With HSE06, we obtain for Ho2SiI2 in R-3m a volume of 34.8 Å³/atom.
Calculations on KZnAs in P-6m2 with HSE06 yield a least vertical distance from the electrons' band to the next, near its edge, in HSE06, up to 5 eV of 1.75 eV.